ScAl3C3 (#62); r2SCAN's harmonic phonons, and in part a learned potential's expansion of a structure that it relaxed and DFT didn't; band-gap ZPR with r2SCAN phonons -88 meV; zero-point plus thermal band-gap renormalisation at 300 K (r²SCAN phonons) -71 meV; rate of band-gap change with temperature around 300 K, using r2SCAN lattice dynamics 0.043 meV/K